Computed values

formula & space group & functional & remark & result \\
\hline
EuAs2O4I & P4/mmm & r²SCAN & without LO-TO splitting & top optical phonon 481 cm⁻¹ \\
CdHg3Se2Te2 & Cmm2, orthorhombic & GGA-PBEsol & - & volume 31.6 Å³ per atom \\